Computed values

At the DFT-PBE level, the (0001) facet of carbon dioxide (CO₂) (space group P3₁21, no. 152) (6.1 Å film) shows an EA of 4.22 eV.
According to DFT (LDA), a neutral Ba vacancy in cubic BaSnO3 (space group Pm-3m) (35-atom cell, from the pure elements) (remark: doubtful: it includes the strain energy of another functional's geometry) has a formation energy of 10.06 eV.
At the DFT-PBE level, a CeIr₂P₂(100) slab (space group P4/nmm, no. 129) (4.1 Å film) shows an electronic DOS in a window of about ±0.2 eV centered on the Fermi energy of 1.296 states/eV per atom.
According to revPBE, MgZnSe2 (space group P4/mmm) has an electronic DOS in a window of about ±0.4 eV centered on the Fermi energy of 0.082 states/eV per atom.
At the AM05 level, MoRuSi₂ (space group Pmm2, no. 25) shows an electronic DOS in a window of about ±0.4 eV centered on the Fermi energy of 0.422 states/eV per atom.
According to DFT-PBE, the neutral H interstitial (Hᵢ) in magnesium germanium nitride (MgGeN₂) (space group R3̄m, no. 166) (28-atom cell, from the pure elements) (remark: doubtful: it includes the strain energy of another functional's geometry) has a formation energy of 2.85 eV.
At the DFT (LDA) level, the (010) surface of InSb (space group Pmmn) (11.7 Å film) shows an avg. NN distance r_NN of 3.001 Å, an extent of the slab's atomic coordinates along the surface normal of 9.327 Å and a minimum atomic pair distance r_min of 2.991 Å.
According to vdW-DF2, a BaSrCuO₃(100) slab (space group Pmmn, no. 59) (7.4 Å film) (remark: doubtful) has a net spin moment of 0.00 μ_B/atom.